According to a learned potential, on a structure that it relaxed and DFT didn't, hexagonal tungsten carbide (partner: Ni(001), face: (0 0 1)) has a work of adhesion to Ni(001) by a learned potential, on a structure that it relaxed and DFT didn't of 6.64 J/m² and a wetting ratio with Ni(001) by a learned potential, on a structure that it relaxed and DFT didn't of 1.24.